Within r²SCAN+rVV10, W_i (intralayer) in free-standing monolayer 2H-MoS2 (remark: the same atoms are lower as another defect; not checked against measurements) is found to have a formation energy of the neutral defect relative to bulk bcc W of 4.87 eV.